First-principles data

At the PBEsol ΔSCF on r2SCAN+rVV10 geometries level, a surface Cu atom (bonded to 9 Cu, and to Cl of the adsorbate; level with the adsorbate-free surface's top heavy atom; one of 6 alike) beside the adsorbed product of the step MoO2Cl* → MoO2* + Cl* (earlier: MoO2Cl2 dissociates at its bond to Cl) on adsorbate-free Cu (111) facet (θ = 1.14 nm⁻²) (remark: its lab check passed, but had no case like this; the product may have lower forms) shows a core-level Cu 2p3/2 binding energy (from the Fermi level, calibrated to one measured line) of 932.57 eV and a core-level Cu 2p3/2 binding-energy shift (relative to the substrate's own line) of -0.24 eV.